Crystal	Symmetry	experimental value	Functional	Remark	Result
Ba2Hg2O3I2	P-1	-	HSE06	-	calculated direct gap Eg^dir 3.38 eV
BeLiBO3	C2221, No. 20	-	HSE06	-	calculated direct gap Eg^dir 8.83 eV
Ga2CaSb2O7	R32, No. 155	-	HSE06	-	calculated direct gap Eg^dir 4.49 eV
TbKS2	R-3m, No. 166	-	HSE06	4f levels left out	calculated direct gap Eg^dir 3.83 eV
NaScSi2O6	C2/c	-	HSE06	-	calculated direct gap Eg^dir 7.24 eV
AlK3H6	I4/mmm, No. 139	-	r2SCAN	-	calculated direct gap Eg^dir 2.48 eV
BPO4	Pc, No. 7	BPO4 (high-cristobalite type, I-4): density = 2.76 g/cm³ (flotation)	HSE06	-	calculated direct gap Eg^dir 9.29 eV; density ρ 2.75 g/cm3; signed distance to the hull of all other phases (positive above) 7 meV/atom
Tl3Cs2I7	P4/mmm, No. 123	-	HSE06	-	calculated direct gap Eg^dir 2.22 eV